At the DFT-PBEsol level, a 2-atom Sn cluster on bare Si(100), with buckled dimers (p(2×2)) (lowest form found, unreacted with the surface) (remark: the same calculation in r2SCAN+rVV10 missed its lab check; the program warned about an electronic state) shows an average energy per atom needed to remove all atoms of the cluster from the surface to vacuum as free atoms of 3.77 eV.